Calculated properties

tantalum nitride (P-62m, No. 189), Sn impurity, rich limits from the elemental reference phases or the onset of spontaneous vacancy formation, neglecting secondary compound phases by RPBE on r2SCAN geometries (remark: the same calculation in r2SCAN missed its lab check; may not be converged with the cell's size; this route is in doubt) => equilibrium activation energy of diffusion by Ta vacancies, from its most stable site (Ta-rich) 6.73 eV, equilibrium activation energy of diffusion by Ta vacancies, from its most stable site (N-rich) 4.76 eV